Simulation summary

formula & symmetry & theory & energy separation ΔE to the next valence band [eV] \\
\hline
NbIrCuIn & F-43m & DFT (r2SCAN) & 0.00 \\